| Crystal | Symmetry | System | Theory | Remark | Result |
|---|---|---|---|---|---|
| ordered W0.5Mo0.5Se2 | P-6m2 | - | SCAN | doubtful: it includes the strain energy of another functional's geometry | formation energy from the elements -0.59 eV per atom |
| Zn2PBr | P3m1 | - | PBE+D3(BJ) | - | theoretical density 4.294 g/cm^3; average nearest-neighbor distance 2.365 angstrom; lattice constant a 3.981 angstrom; c 6.807 angstrom; avg. distance from Br to its 3 NNs 2.646 angstrom |
| HfTe2 | - | two-dimensional crystal, bilayer, parallel stacking, Te above subsurface Te | LDA | - | DOS near E_F (about ±0.2 eV) 0.279 states/eV per atom |
| AlGaN2 | P3m1 | 1 + 1 superlattice | PET-MAD-S 1.6 (machine-learned potential) | - | volume per atom 10.9 A^3/atom |